DFT-HSE06 predicts that a substitutional gallium impurity at the phosphorus site in indium phosphide (net spin moment: 3 μB for charge +1, 2 μB for charge 0) (remark: the same atoms are lower as another defect; the spin is unsure; such energies were too low in their lab check) has a vertical emission energy for recombination of a conduction band electron with the defect in charge state +1 of 0.56 eV, a vertical absorption energy for exciting an electron from the defect at charge 0 to the conduction band of 1.14 eV, an Eem^vert (h⁺ capture, initial q = 0) of 0.21 eV and a vertical optical transition energy for hole ionization at q = +1 of 0.79 eV.